First-principles data

Formula; Space group; Theory; Remark; Formation enthalpy [eV per atom]
lutetium copper tin selenide (Lu₃CuSnSe₇); P6₃, no. 173; r²SCAN; -; -1.38
SnSi₇C₃Ge₅; R3m, no. 160; r²SCAN; -; 0.33
As₂S₂Te; R3m, no. 160; r2SCAN+D3(BJ); -; -0.08
intermetallic Fe₄CoAl₂; R3̄m, no. 166; r²SCAN; doubtful; -0.23
ordered BaTe₀.₅Se₀.₅S; Pm, no. 6; r2SCAN+D3(BJ); -; -1.59
ruthenium nickel silicide (RuNi₂Si₂); I4/mmm, no. 139; PBEsol; -; -0.31
TiIr2Ge; Fm-3m; PET-OMat-S (machine-learned potential); -; -0.41
NaCdPbSb; F-43m; LDA; -; -0.06
palladium silver antimonide (Pd₂AgSb); P4/mmm, no. 123; PBEsol; -; -0.26
ordered SnS₀.₇₅Se₀.₂₅; Pmm2, no. 25; PET-OMat-S (machine-learned potential); doubtful: it includes the strain energy of another functional's geometry; -0.43
AuMg5Ga4; R-3m; r²SCAN; -; -0.14
WTiMoS6; P3m1; HSE06+D3(BJ); -; -1.16
RhNi4; I4/mmm; LDA; -; 0.06
barium cadmium phosphide (Ba₃Cd₂P₄); C2/m, no. 12; PET-OMat-S (machine-learned potential); -; -0.68
Ta₃Si₅C₈; P3m1, no. 156; PBEsol; -; 0.03
ordered Sr₀.₅Ca₀.₅YO₄; Cm, no. 8; MACE-MPA-0 (machine-learned potential); -; -2.56